First-principles data

RhAl in Pm-3m, cubic, vacancy-mediated lithium diffusion, on Rh's site, paired with a vacancy of Rh by DFT-r2SCAN (remark: this method missed its lab check; an upper bound) → Q at fixed vacancy concentration 3.51 eV
one added water molecule, intact or split into two hydroxyls, in amorphous Ga-Zn oxide (Ga:Zn = 1:1), at a site beside a void where it rests at charge 0 as two hydroxyls, with O bonded to Ga at 1.92 Å, Zn at 2.12 Å, and O bonded to Zn at 2.07 Å, Zn at 2.13 Å, Zn at 2.20 Å by HSE06 (relaxed in HSE06) (remark: a learned potential made the glass; not checked against measurements, and a related check on crystals missed; one site in one model; includes a lasting rearrangement of the glass) → energy of the dissociated state (two OH groups) relative to the molecular state -0.74 eV
Hf$_2$Si$_2$O$_5$N$_2$ (amorphous), reaction Si-O + HCl → Si-Cl + H-O of one molecule with one Si-O bond, at one 1.67 Å bond picked as typical, with the attacked Si bonded to 2 O and 2 N, and the leaving O to 2 Si at an angle of 129° to the bond, at the transition state by r²SCAN+rVV10 (remark: a learned potential made the glass; other bonds change too; the highest of 2 saddles) → Si···O separation of the attacked centre and the leaving atom 1.96 Å, Si···Cl separation of the attacked centre and the guest molecule's Cl 2.58 Å, distance between the attacking molecule's chlorine and the transferring hydrogen 2.08 Å, interatomic distance between the departing O and the migrating H 0.99 Å
reaction of RhCl3 with CH3SH to form Rh(CH3S)Cl2 and HCl in the gas phase by CCSD(T)//ωB97X-D3(BJ) (remark: the same calculation in ωB97M-V missed its lab check on transition metals' reaction enthalpies; a ground state's spin is unsure; a large T1 diagnostic) → molar reaction enthalpy Δ$_r$H at T = 298 K -80.9 kJ/mol
gas-phase protolysis PtH(CH3)(cod) + H2 → PtH2(cod) + CH4, cod: 1,5-cyclooctadiene by transition-state theory with Eckart tunneling on PW6B95-D3(BJ)//ωB97X-D3(BJ) (remark: the same calculation in ωB97M-V missed its lab check on rates) → log₁₀ of the rate coefficient in cm³ molecule⁻¹ s⁻¹ at 100 °C in the high-pressure limit -28.5, log₁₀ of the rate coefficient in cm³ molecule⁻¹ s⁻¹ at 200 °C in the high-pressure limit -25.1, log₁₀ of the rate coefficient in cm³ molecule⁻¹ s⁻¹ at 300 °C in the high-pressure limit -22.9, log₁₀ of the rate coefficient in cm³ molecule⁻¹ s⁻¹ at 400 °C in the high-pressure limit -21.4
the gas-phase ligand exchange RhF6 + SiH3N(CH3)2 → Rh(N(CH3)2)F5 + SiH3F by ωB97X-D3(BJ) → length of the new silicon–fluorine bond in the second reaction product 1.61 Å, Mayer bond order between the newly bonded Si and F atoms in the second product 1.06, net charge on Si in the second product from Hirshfeld population analysis 0.43 e
a-InGaZnO (In:Ga:Zn = 3:2:1), In atom (bonded to 5 O and 1 H; to 6 O without the defect; 1.86 Å from the defect) at interstitial H (charge -1; as H on metal; nearest metals Zn at 1.6 Å, In at 1.9 Å, In at 2.8 Å, Ga at 3.1 Å and In at 3.4 Å) by LAK on r²SCAN geometries (remark: such values missed their lab check, which had only other elements; a learned potential made the glass; usually not the lowest form at this charge; includes a lasting rearrangement of the glass) → C_Q(¹¹⁵In) 239 MHz
OCHCHCO adsorbed on Rh(100) by rev-vdW-DF2 → adsorption-induced change in zero-point energy 0.03 eV, net QTAIM charge on the adsorbate -0.88 e, adsorbate-induced work function change, one adsorbate per 1.16 nm² -0.40 eV, highest-frequency harmonic mode of the adsorbate 3073 cm^-1
gaseous ClF2, name: chlorine difluoride by binary-encounter-Bethe (BEB) theory on G0W0 levels//ωB97X-D3(BJ) (remark: not checked against measurements) → energy of the electron-impact ionisation cross-section maximum 102 eV
pristine GaN(10-10), ordered monolayer of the sulfonic acid C18H38O3S (R-SO3H → RSO3* + H*, R = octadecyl, H* on a surface anion), 3.04 molecules per nm², 1 per cell by rev-vdW-DF2 (remark: this kind of calculation missed its lab check) → film thickness from the topmost atom of the uncoated substrate to the topmost atom of the monolayer, ignoring hydrogen 16.2 Å
vapor-phase conversion of SiH$_3$N(CH$_3$)$_2$ and CF$_3$ into SiH$_2$N(CH$_3$)$_2$ and CHF$_3$ by an abstraction mechanism by PBE0-D3(BJ)//ωB97X-D3(BJ) → molar reaction enthalpy Δ$_r$H at T = 298 K -73.0 kJ/mol
bixbyite In$_2$O$_3$, magnesium–magnesium defect pair (Mg$_\text{In}$–Mg$_\text{In}$), charge 0, on the In site with 6 O at 2.13 to 2.23 Å by DFT-r2SCAN (remark: such values missed their lab check) → initial-state shift in O 1s core-electron binding energy (ΔCEBE) from its perfect-crystal value, for a single atom 1.1 Å from the defect center -0.82 eV, initial-state shift in O 1s core-electron binding energy (ΔCEBE) from its perfect-crystal value, for a single atom 2.0 Å from the defect center 1.83 eV, initial-state shift in O 1s core-electron binding energy (ΔCEBE) from its perfect-crystal value, for a single atom 2.6 Å from the defect center -0.50 eV, initial-state O 1s ΔBE referenced to the defect-free host (1 atom, distance to defect center 2.8 Å, algebraic minimum over 2 nonequivalent sites at that distance) -0.54 eV, initial-state O 1s core-level binding energy shift relative to the pristine crystal for an atom 2.8 Å from the defect center (higher value of 2 inequivalent site types at that distance) -0.22 eV, initial-state O 1s ΔBE referenced to the defect-free host (1 atom, distance to defect center 3.0 Å, algebraic minimum over 2 nonequivalent sites at that distance) -0.47 eV
hydroxylated α-Al$_2$O$_3$(0001) surface with 15.3 bridging OH groups per nm², Cl atom (in Cl2Hf; bonded to Hf; one of 2 alike) of the adsorbed product of the step O-H* + O-HfCl3* → (O)2HfCl2* + HCl (earlier: HfCl4 binds at O-H and loses Cl as HCl), coverage 0.73 per nm² by r²SCAN ΔSCF on r²SCAN+rVV10 geometries (remark: not checked against measurements; the product may have lower forms) → Cl 2p3/2 binding energy shift relative to Cl bonded to Hf in gas-phase HfCl$_4$ -3.46 eV, initial-state contribution to the Cl 2p3/2 core-level shift relative to Cl bonded to Hf in gas-phase HfCl$_4$ -2.66 eV, screening contribution to the Cl 2p3/2 binding energy shift with respect to Cl bound to Hf in gaseous HfCl$_4$ -0.80 eV
GaSb-I, substitutional sodium on the gallium site (Na$_\text{Ga}$), charge -2, Na relaxed off the site, like an interstitial beside a vacancy, no free-carrier scattering, 1e20 defects/cm³ by r²SCAN + T-matrix and Boltzmann transport (remark: this method missed its lab check on dopants that give free carriers; the defect's scattering is probably a little low) → LTC at 300 K with the defect modelled solely by changes in interatomic force constants 11.4 W m⁻¹ K⁻¹
InGaZnO$_4$ in P2/m, monoclinic, zinc–vacancy defect pair (Zn$_\text{Ga}$–V$_\text{Ga}$), with its cations ordered, net spin 4 μB at charge +2 and 3 μB at charge +1 by DD-r²SCAN (remark: the same atoms are lower as another defect; the carrier changes its orbital on the way; such barriers missed their lab check, and real ones can be far lower) → Marcus barrier for electron capture in charge state +2 1.16 eV, E$_b$ (Marcus), hole capture, q = +1 0.02 eV
Ir(111), with a quarter layer of O in fcc hollows (2×2), surface Ir atom (bonded to 9 Ir, and to Cl of the adsorbate; 1.3 Å below the adsorbate-free surface's top heavy atom; one of 3 alike) beside reacted MoOCl4 (split into Cl3MoO (on Ir and O) and Cl (on Ir)), coverage 0.98 per nm² by PBEsol ΔSCF on r²SCAN+rVV10 geometries (remark: its lab check passed, but had no case like this; other products may be lower) → Ir 4f7/2 core-level binding energy relative to E$_F$ (calibrated against one experimental peak) 60.56 eV, XPS chemical shift of Ir 4f7/2 from the substrate component -0.25 eV
rutile GeO2 (P42/mnm) with Hf on 4.17% of the Ge sites (1.5×10²¹ cm⁻³), periodic array of neutral dopants, at the undoped r2SCAN lattice, no spin-orbit coupling by TASK on r²SCAN geometries (remark: not checked against measurements) → centroid of the lowest Hf d-derived conduction-band level above the VBM 5.73 eV, lower band edge of the lowest Hf d resonance in the conduction band, referenced to the valence band maximum 5.59 eV, E$_{top}$ of the lowest Hf d level in the CB above E$_v$ 5.85 eV, filling of the lowest hafnium d level in the conduction band 0.0 %, share on Hf of the lowest Hf d level in the conduction band 49 %
β-Ga2O3 in C2/m, Ca on Ga's site next to Si on Ga's site, charge 0, on the Ga site with 6 O at 1.94 to 2.07 Å and the Ga site with 4 O at 1.84 to 1.87 Å, atom: Ca with 6 O at 2.20 to 2.30 Å, part of the defect by PBEsol ΔSCF on r²SCAN geometries (remark: such values missed their lab check, which had only other elements) → Ca 2p BE shift referenced to the calcium-on-gallium defect with charge -1 0.55 eV
SiC in P63mc, interstitial C at the Si core of the Frank partial of vacancy type, 4H polytype, Burgers vector 1/4[0001], line along ⟨11-20⟩, fault plane (0001), lowest core structure found, one defect per 12.3 Å of line by DFT-r2SCAN → relaxation volume in the bulk, charge state 0 13.3 Å³
oxygen vacancy (V_O) in the vicinity of the Al$_2$O$_3$/GaN(0001) interface, 1.1 Å into the amorphous Al2O3 from interface 1, the Ga face, (0001), of GaN against Al2O3 by DFT-r2SCAN (remark: one site in one model; includes a wider rearrangement of the stack; a lower structure may be missing; the same calculation in HSE06 missed its lab check) → +2/0 trap level above the GaN valence band edge 1.80 eV
a-InGaZnO (In:Ga:Zn = 2:1:2), In atom (bonded to 6 O at 2.10 to 2.56 Å), defect-free, quenched sample 6 by HSE06 on r²SCAN geometries (remark: such values missed their lab check, which had only other elements; a learned potential made the glass) → C_Q(¹¹⁵In) 236 MHz
wurtzite AlN in P6$_3$mc, hexagonal, yttrium–vacancy defect pair (Y$_\text{Al}$–V$_\text{N}$), charge -2, spin 1/2, about Cs symmetry, nucleus: N with 4 Al at 1.84 to 1.97 Å, 3.73 Å from the atom with the most spin, mean of 2 alike by DFT-HSE06 → smallest-magnitude principal value of the ¹⁴N hyperfine tensor 2.19 MHz, principal component of A(¹⁴N) with the second-largest magnitude 2.47 MHz, largest-magnitude principal value of the ¹⁴N hyperfine tensor 4.08 MHz, core-polarization correction to the ¹⁴N Fermi-contact hyperfine coupling -0.31 MHz
(Ba, Ta)-codoped t-HfO$_2$ (P42/nmc) with dopants on 6.25% and 12.5% of cation sites, respectively, stress-free, one quasi-random Hf26Ta4Ba2O64 cell by DFT-PBEsol (remark: the same calculation in r2SCAN+rVV10 missed its lab check; the tetragonal cell is distorted, and is tetragonal only on average) → energy referenced to the polar Pca21 structure 18.0 meV per formula unit
clean monoclinic HfO$_2$(-111) surface, F atom (in CF; bonded to C) of reacted CF2 (split into CF (on Hf and O) and F (on Hf)), coverage 0.76 per nm² by r²SCAN+rVV10 (remark: other products may be lower) → F-C bond distance 1.33 Å, z coordinate relative to the highest non-hydrogen atom of the slab without adsorbate 2.2 Å
Co(tmeda)Cl$_2$* + SiCl$_3$* → Co(tmeda)Cl* + SiCl$_4$* on the Si-terminated CoSi$_2$(111) surface, tmeda: tetramethylethylenediamine by r²SCAN+rVV10//rev-vdW-DF2 (remark: this method puts whole depositions too far uphill) → reaction energy relative to isolated adsorbed species, without coadsorbate interactions 0.92 eV
zinc-blende ZnSe in F-43m, As on Se's site, net spin 1 μB at charge 0 and 0 μB at charge -1 by HSE06 + one-dimensional multiphonon theory (remark: the carrier changes its orbital on the way; from an extrapolated curve; near or past the s-wave limit, so it only shows fast capture; such values missed their lab check badly, and real capture can be far faster) → direct non-radiative multiphonon capture cross-section for holes at 300 K, defect initially in charge state -1 8.8e-14 cm², direct non-radiative multiphonon capture cross-section for holes at 150 K, defect initially in charge state -1 5.9e-14 cm², direct non-radiative multiphonon capture cross-section for holes at 450 K, defect initially in charge state -1 1e-13 cm², direct multiphonon hole capture coefficient at 300 K for the defect in charge state -1 1.1e-06 cm³/s, thermal activation energy of σ$_p$ near 300 K, hole capture by the defect in charge state -1 0.01 eV
a single Ta adatom at a close-packed step of Cu(100) by RPBE (remark: the same calculation in r2SCAN+rVV10 missed its lab check on metal adatoms; the adatom is metastable, as it's lower once it enters or rearranges the surface; functionals disagree on its spin) → atomic adsorption energy at the ascending step edge, relative to the free atom (negative if bound) -4.555 eV
the aqueous cleavage of the Si-O bond of Si(OSiH3)F2-OSiH3 (a cluster model of SiO2) by F⁻, no further explicit waters, etchant at 1 mol/L, associative path by ωB97M-V/SMD//B3LYP-D4 (remark: this method missed its lab check; the change with temperature is unreliable; rough, as its top isn't a saddle; with so few waters the barrier may be far off) → activation free energy at 80 °C (largest rise from the reactants or any earlier minimum) 120.4 kJ/mol, decadic logarithm of the Eyring–Polanyi rate per bond in s⁻¹ at 80 °C with etchant at 1 mol dm⁻³ -4.9
TiTaN$_2$ in I4$_1$/amd, tetragonal, Ga$_\text{i}$ diffusion, an ordered alloy by DFT-r2SCAN (remark: not checked against measurements) → activation energy for migration in the [010] direction 1.39 eV, E$_m$ (3D) 1.69 eV, highest saddle-point energy along the Ga diffusion path relative to bulk Ga 10.42 eV, energy of the true interstitial relative to the lowest-energy configuration, in which it occupies a host site 1.03 eV, interstitial migration energy E$_m$ along a path that never takes a substitutional site 0.37 eV
rutile GeO2 in P42/mnm, Ru on Ge's site, charge +1, spin 3/2, about D2h symmetry, nucleus: O with 3 Ge at 1.88 to 1.91 Å, 3.45 Å from the atom with the most spin, mean of 4 alike by DD-PBE0 on HSE06 geometries → Fermi contact hyperfine coupling a$_{iso}$ of ¹⁷O -2.49 MHz, uniaxial hyperfine constant b of the oxygen-17 nucleus (A∥ = a + 2b) -0.62 MHz, ¹⁷O NQCC 8.15 MHz, Voronoi atomic spin population ρ 0.012 electrons
RuCl4* → RuCl3* + Cl* on a RuSi(110) slab (CsCl type, Ru/Si-terminated) with a preadsorbed Cl coverage of 6.2 nm⁻², A = 0.97 nm² by optB88-vdW//rev-vdW-DF2 (remark: the same calculation in rev-vdW-DF2 missed its lab check on clean surfaces' barriers; the surface itself rearranges; the layer rearranges into a higher form than its reference, and a lower one may exist; an adsorbed state may be short-lived; the saddle has no imaginary mode on a rigid slab; the search may have missed a lower arrangement of the layer) → reaction barrier measured from the adsorbed reactant 0.09 eV
hydroxylated α-cristobalite SiO$_2$(101) (single silanols, 4.9 OH/nm²), band of the O-H stretch of OH bonded to Al and Hf (one mode per cell) at the reacting site after the step Hf-O-H* + AlMe3 → Hf-O-AlMe2* + CH4 (earlier: HfCl4 binds at O-H and loses Cl as HCl, then H2O replaces the grafted group's Cl with OH, releasing HCl (three times)), 1.6 nm² cell by DFT-PBEsol (remark: not checked against measurements; the product may have lower forms; rough, from few k-points) → infrared band strength per cell, summed over the two in-plane axes 63 km/mol